Q: What does r2SCAN+rVV10 on rescaled rev-vdW-DF2 geometries give for Nb_Ir in IrAl(110) (Al/Ir-terminated, site depth 2.3 Å) (remark: the same calculation in rev-vdW-DF2 missed its lab check on pure metals)?
A: The substitutional formation energy E_form (Nb supplied by solid niobium, Ir removed to solid iridium) is 1.69 eV and the solute segregation energy (zero at the corresponding site 4.4 Å deep, negative where this site is more stable) is -1.31 eV.

Q: What does TASK on r2SCAN geometries give for InAs (space group F-43m) doped with 2.8×10²⁰ cm⁻³ Hg occupying 1.56% of the In sublattice (ordered doping with neutral centers, lattice parameters constrained to undoped r2SCAN+rVV10 values, excluding spin-orbit coupling) (remark: not checked against measurements)?
A: The shift of the lowest VBM sublevel (doped − undoped) is -0.366 eV, the spectral weight in the lowest-energy level arising from valence band edge splitting is 7 %, the valence band edge shift due to doping (second split component from the bottom) is 0.074 eV and the spectral weight w of the second-lowest-lying state split from the VB edge is 92 %.

Task: estimate the HISS result for chlorine substituting for oxygen in amorphous InGaZnO4 (mean across sites) (remark: a learned potential made the glass; not checked against measurements; some of the neutral vacancies are shallow in r2SCAN, and may ionise in a larger cell).
Answer: Fermi level, counted upwards from the conduction band minimum, at which the ion takes two electrons and parts into a neutral O vacancy and a distant ion (charge +1) 0.18 eV

Task: estimate the RPBE//rev-vdW-DF2 result for AlH(CH3)F on Al/Ru-terminated RuAl(110) (remark: the same calculation in rev-vdW-DF2 missed its lab check on binding energies; some starts fell apart, so it may be short-lived).
Answer: ΔG_ads (harmonic approximation, 200 °C, 10 Pa) -0.76 eV, ΔG_ads (harmonic approximation, 300 °C, 10 Pa) -0.49 eV and ΔG_ads (harmonic approximation, 400 °C, 10 Pa) -0.23 eV

Task: estimate the r2SCAN on HSE06 geometries result for the H-O pair (H_i–O_P) in GaP (charge +1, spin 1/2, about Cs symmetry, nucleus: Ga with 4 P at 2.36 Å, 3.74 Å from the atom with the most spin) (remark: this charge is never the stable one).
Answer: atomic spin population (Voronoi partitioning) 0.019 electrons

Q: What does ωB97M-V/SMD//B3LYP-D4 with no outer waters and a literature proton hydration energy give for the aqueous-phase deprotonation step [ScF3(H2O)3] → [ScF3(OH)(H2O)2]⁻ + H⁺ (remark: this method missed its lab check; the method's mean absolute error on like measurements is 4.1 log units)?
A: The acid dissociation exponent at 25 °C is 8.7 and the Δ_rG° at 25 °C is 49.9 kJ/mol.

Task: estimate the HSE06 result for a Mn dopant on a Sr site in Aurivillius-phase Ta2Bi2SrO9 in Cmc2_1 (remark: less sure for a partly filled d or f shell; an unsure finite-size correction; the carriers may be the host's own; a charge may not be stable; the host's gap is unsure; this method missed its lab check).
Answer: (+5/+3) thermodynamic transition level above the valence band edge 0.30 eV and (+5/+3) thermodynamic transition level below the conduction band edge 3.45 eV

Task: estimate the PBEsol result for a 3-atom Zn cluster on Al(111) (lowest form found, unreacted with the surface) (remark: the same calculation in r2SCAN+rVV10 missed its lab check).
Answer: −E_form per atom of the adsorbed cluster, relative to isolated adatoms (positive = stable) 0.26 eV, adatom detachment energy (one atom, final state an isolated adatom) 0.48 eV, formation energy per atom with respect to bulk metal 0.36 eV and cluster binding energy per atom with respect to atoms in vacuum (> 0 if bound) 1.22 eV

Q: What does DD-PBE0 on HSE06 geometries give for the Hf-F pair (Hf_Si–F_O) in α-quartz SiO2 (charge 0, spin 1/2, about C1 symmetry, nucleus: O with 2 Si at 1.61 to 1.62 Å, 1.61 Å from the atom with the most spin) (remark: this charge is never the stable one)?
A: The a_iso(¹⁷O) is -27.9 MHz, the uniaxial hyperfine constant b of the oxygen-17 nucleus (A∥ = a + 2b) is -5.08 MHz, the oxygen-17 quadrupole coupling constant (QCC) is -5.61 MHz and the atomic spin population (Voronoi partitioning) is 0.029 electrons.

Task: estimate the PBEsol result for the band of the Hf-O stretch of O bonded to C and Hf (mixed with the O-C stretch of CH3 bonded to O; 2 modes per cell) at the reacting site after the step Si-H* + Hf(OMe)4 → Si-Hf(OMe)3* + MeOH on Si(100)-(2×1)-H phase with all dimers doubly occupied as H–Si–Si–H (lateral cell size 1.2 nm²) (remark: not checked against measurements; the product may have lower forms; rough, from few k-points).
Answer: IR band intensity per simulation cell (sum over both field directions parallel to the surface) 72 km/mol

Task: estimate the HSE06 result for a S dopant on an O site in ordered Hf0.5Zr0.5O2 in Pc (polar orthorhombic phase, Hf and Zr in alternate (001) planes, charge +1, spin 1/2, on the O site with 2 Hf and 1 Zr at a mean 2.11 Å, about C1 symmetry, nucleus: O with 2 Zr at 2.14 to 2.28 Å and 2 Hf at 2.15 to 2.30 Å, 2.75 Å from the atom with the most spin) (remark: this charge is never the stable one).
Answer: N_p↑ − N_p↓ in the atom's PAW sphere 0.046 electrons

Task: estimate the r2SCAN result for a Ga atom (with a share of the trapped electrons; neighbours O at 1.82, 1.86 and 1.91 Å; nearest metal Ga at 2.43 Å; 1.27 Å from the defect) at an O vacancy (charge 0; the missing O was bonded to 1 In and 2 Ga; nearest metals Ga at 1.3 Å, Ga at 1.8 Å, In at 2.4 Å, Ga at 3.3 Å and Ga at 3.6 Å) in amorphous indium-gallium oxide (1:5 In:Ga) (remark: a learned potential made the glass).
Answer: sphere-projected s population difference for the same atom (defective minus defect-free) 0.09

Task: estimate the rev-vdW-DF2 result for Al(CH3)2Cl at Al-terminated ZrAl3(110) (D0₂₃ phase) (remark: this method missed its lab check on binding energies; some starts fell apart, so it may be short-lived).
Answer: ΔG_ads (harmonic approximation, 200 °C, 10 Pa) -0.09 eV, ΔG_ads (harmonic approximation, 300 °C, 10 Pa) 0.18 eV and ΔG_ads (harmonic approximation, 400 °C, 10 Pa) 0.46 eV

Q: What does r2SCAN with half a core hole give for an O atom (neighbours Ga at 1.83 Å (which has 4 O), In at 2.10 Å (5 O), In at 2.26 Å (5 O)) in amorphous indium-gallium oxide (1:2 In:Ga) (melt-quench model no. 4, without defects, 1 eV smearing, energy calibration from the experimental ZnO peak position) (remark: not checked against measurements; a learned potential made the glass)?
A: The σ_peak (O K-edge absorption, 1st of 3 peaks) is 1.28 Mb, the maximum cross-section σ_max of O K-edge absorption peak 2 of 3 is 1.28 Mb and the O K-edge XANES peak cross-section (peak 3 of 3) is 0.50 Mb.

Task: estimate the r2SCAN result for the Ti-Si pair (Ti_Si–Si_N) in β-Si3N4 (charge +2, Cs symmetry, local vibrational mode: the highest of 2, mainly a stretch of N-Si) (remark: the ground state's spin is unsure; may lie within the host's longitudinal optical band).
Answer: fractional contribution to the kinetic energy of the mode from one nitrogen atom located 1.67 Å from the defect silicon 0.65 and kinetic energy distribution (KED) fraction for the Si atom in the defect 0.12

Q: What does rev-vdW-DF2 give for the dissociation step *CH2C(O)CHC(C)O → *CH2C(O)CHCO + *C on the (100) facet of Rh (remark: this method missed its lab check)?
A: The E_a from the adsorbed reactant is 0.89 eV.

Task: estimate the RPBE//r2SCAN+rVV10 result for the reaction Hf* + 4 F* + SiH4(g) → Hf vacancy + HfHF3(g) + SiH3F(g) at a top Hf atom (originally bonded to 6 F) on (-111) surface of HfF4 (lateral cell area of 1.78 nm²) (remark: r2SCAN+rVV10 missed its lab check on which materials etch).
Answer: overall reaction energy per removed atom 2.17 eV

Q: What does r2SCAN molecular dynamics give for one impact of a neutral 50 eV Ar atom on Cl/Si0.5Ge0.5(100)-(2×1) at a coverage of 1 Cl per dimer atom (incidence normal to the surface, impact site 0.1 Å from the uppermost Si atom, passing 0.64 Å from Cl sitting 1.9 Å above the top and 0.10 Å from Si sitting at the top, target at 0 K, depths relative to the host's topmost atom, positive down) (remark: one trajectory, not a mean)?
A: The change in potential energy ΔU at t = 599.2 fs is 18.73 eV.

Q: What does r2SCAN give for a vanadium dopant on a Si site in orthorhombic Ni2Si in Pnma (Δμ_i ≤ 0 and vacancy E_f ≥ 0 as the only bounds on the rich limits, no limits from other compounds) (remark: not checked against measurements)?
A: The dissolution energy of V from bulk V (Ni-rich) is -0.11 eV and the dissolution energy of V from bulk V (Si-rich) is 1.48 eV.

Task: estimate the r2SCAN+rVV10 result for a polar Pca2_1 Hf0.5Zr0.5O2(001) slab between the (110) faces of two tungsten electrodes shorted together (8 cation planes thick, ordered alloy, bcc W strained to fit the film, single domain, polarization counted from cubic fluorite, with Ga in place of all the outermost cations and 1/2 O removed for each outermost cation at its top interface, polarized toward the top interface, planes counted from the interface that the polarization points away from) (remark: not checked against measurements; an interface reacted).
Answer: LDOS at E_F (cation plane 7) 0.0086 per eV per cation and LDOS at E_F (cation plane 8) 0.071 per eV per cation

Task: estimate the HSE06 result for vanadium on Mo's site beside O on Te's site in free-standing monolayer 2H-MoTe2 (remark: such sites, shapes and spins missed their lab check).
Answer: d_NN(V–O), q = +1 1.91 Å, Bader (QTAIM) charge of the V atom, q = +1 1.27 e, d_NN(O–V), q = +1 1.91 Å, Bader (QTAIM) charge of the O atom, q = +1 -1.17 e, net magnetic moment from spin at q = 0 1 μB and d_NN(V–O), q = 0 1.89 Å

Task: estimate the PBEsol ΔSCF on r2SCAN+rVV10 geometries result for an O atom (in C5H7O2; bonded to C, and to In of the surface; one of 2 alike) of reacted acetylacetone (enol) (split into C5H7O2 (on In) and H (on O)) on fluorinated bixbyite In2O3(111), with 3.4 bridging F per nm² (coverage 0.56 per nm²) (remark: not checked against measurements; other products may be lower).
Answer: O 1s core-electron binding energy (CEBE) shift referenced to O attached to C in an isolated Hacac molecule -0.42 eV

Q: What does ωB97M-V//r2SCAN+rVV10 give for the reaction O-H* + CoCp(CO)2 → O-Co(CO)2* + CpH (first ligand exchange) on hydroxylated (0001) surface of α-Al2O3 with a bridging OH density of 15.3 nm⁻² (1.37 nm² slab cell) (remark: r2SCAN+rVV10 missed its lab check on barriers; includes a rearrangement after desorption)?
A: The E_a,overall incl. desorption (largest energy increase from any state to a later one) is 3.00 eV.

Task: estimate the r2SCAN+rVV10 on rev-vdW-DF2 geometries result for an ordered monolayer of the thiol C8H18S (R-SH → RS* + ½ H2, R = octyl) on clean TiC(100) (4.29 molecules/nm², 2 per cell) (remark: this kind of calculation missed its lab check; such changes were mostly too negative).
Answer: work-function modification Δϕ due to the coating -0.81 eV